Computed values

[PBEsol] Cu3 Nb2 O8 in P-1 (remark: not the ground state): bulk modulus = 111 GPa
[EAM (force field)] (100)-oriented Mo2 Ta5 surface in I4/mmm, 8.1 Å slab: surface energy = 2.4 J/m²
[PBEsol] Co2 Ge1 Ru1 Si2 in P4mm: density of states within about 0.4 eV of the Fermi level = 0.575 states/eV per atom, spin polarisation near the Fermi level = -15.66 %, largest spin moment on one atom = 0.568 μB
[PBEsol] Pd1 Se4 Sn1, free-standing 2D crystal: calculated widest gap near the Fermi level = 0.522 eV, calculated gap between filled and empty levels = 0.522 eV
[HSE06] Ca1 Se4 Y2 in P2/m, Sb replacing Se (Sb(Se)) (4-fold site), 1 in every 16 substituted: lattice constant a = 7.092 Å, lattice constant b = 4.111 Å, lattice constant c = 7.283 Å, mean distance from the doped site to its 4 nearest neighbours = 3.125 Å, change in volume per atom = 1.059 %
[HSE06] ullmannite-type IrBiSe: volume = 21 Å³ per atom
[MS-PBEl] Y8ZnAl2 in C2/m, (100) surface, 8.8 Å film: work function = 3.1 eV
[r2SCAN] Ir4 Ni1 W5 in P4/mmm: density of states within about 0.2 eV of the Fermi level = 0.519 states/eV per atom
[HSE12] (110)-oriented Al5 Rh4 Ru1 surface in P4/mmm, 8.4 Å slab: calculated band gap = 0.0 eV
[r2SCAN] Al4 Co2 Ta1 Ti1 in P4mm: density of states within about 0.4 eV of the Fermi level = 0.626 states/eV per atom
[optPBE-vdW] (110)-oriented Ag8 Sc1 Zn2 surface in C2/m, 11.9 Å slab: work function = 4.4 eV
[HSE06] Al5 Ni2 Ta1 Ti2 in P4/mbm: density of states within about 0.4 eV of the Fermi level = 0.456 states/eV per atom
[HSE06] Ta3Mo8 in C2/m, W substituting for Ta (site 2 of 2), 1 in 9: substitution energy = 0.5 eV
[HSEsol] Al7 Ca1 Cu2 Y2 in C2/m, neutral C interstitial defect (C(i)), 36-site supercell: density of states within about 0.4 eV of the Fermi level = 0.278 states/eV per atom
[HSE06] Ag1 Ba2 Ir1 N1 in P4/mmm, B replacing N (B(N)), 1 in every 6 substituted: substitution energy = 1.7 eV
[HSE06] Hf2 Se6 Sn1, neutral Se monovacancy (V(Se)) in a sheet, 36-site supercell: ionization potential = 6.2 eV
[r2SCAN] In3 Pt5 in Pbam: volume = 17 Å³ per atom
[r2SCAN+rVV10] (110)-oriented Cr2 Mn1 V1 surface in F-43m, 6.0 Å slab (remark: doubtful: the run may have ended in a false, metastable or unconverged electronic or spin state): density of states within about 0.2 eV of the Fermi level = 0.852 states/eV per atom, spin polarisation near the Fermi level = 20.66 %, largest spin moment on one atom = 3.693 μB
[optB86b-vdW] Au1 In2 La3 Mg3 in P31m, neutral La monovacancy (V(La)), 27-site supercell: density of states within about 0.4 eV of the Fermi level = 0.900 states/eV per atom
[LDA] SnGe2Si4 in P1, Tl substituting for Sn (next to 1 Ge, 1 Si and 2 Sn), 1 in 4: density of states within about 0.4 eV of the Fermi level = 0.075 states/eV per atom
[r2SCAN] (001)-oriented Nb1 Sn2 surface in I4/mmm, 13.9 Å slab: mean distance to the nearest neighbour = 2.938 Å, distance between the film's outermost nuclei = 12.08 Å, shortest distance between two atoms = 2.904 Å
[PBEsol] Al4 Fe1 Ga2 Zn2 in Amm2: formation energy = -0.1 eV per atom
[r2SCAN] Co5 Ga6 in Immm: volume = 12 Å³ per atom
[GAM] CsMg2Zn2As3 in P-4m2, neutral Cs interstitial, 32-atom cell, from the pure elements (remark: doubtful: it includes the strain energy of another functional's geometry): formation energy = 5.7 eV